ferroelectric LiTaO3 (R3c): calculated and measured properties

### Direct gap
| source | value | notes |
|---|---|---|
| PBEsol | 3.77 eV | calculated |
| evGW@r2SCAN | 6.16 eV | calculated |
| GW (G0W0@PBEsol) | 5.54 eV | calculated |
| G0W0@r2SCAN, on the r2SCAN structure | 5.92 eV | calculated |
| mBJ | 5.13 eV | calculated |
| vdW-DF2 | 3.67 eV | calculated |
| GW (G0W0@PBE) | 5.30 eV | calculated |
| HSE06 | 5.44 eV | calculated |
| G0W0@PBE, on the r2SCAN structure | 5.71 eV | calculated |
| SCAN0 | 6.44 eV | calculated |
| PBE | 3.80 eV | calculated |
| r2SCAN | 4.35 eV | calculated |
| optB88-vdW | 3.85 eV | calculated |
| PBE0 | 6.21 eV | calculated |
| experiment | 4.9 eV | smallest direct gap, 298 K |